First-principles data

1. InCuAu2 in I4/mmm, tetragonal: r2SCAN atomic volume 17 A^3/atom
2. CrCs4SiBr12 in R-3m, rhombohedral: PBEsol atomic volume 33 A^3/atom
3. AlPt2Ti in P4/mmm, tetragonal, -3% biaxial strain parallel to (001): r2SCAN atomic volume 14 A^3/atom
4. PtCo4V2GeSi4 in I4mm, tetragonal, P = 7.5 GPa: r2SCAN atomic volume 11 A^3/atom